We ran r2SCAN meta-GGA on ZnNb3Se6 (space group P6322) and found that its energy of formation is -0.96 eV per atom.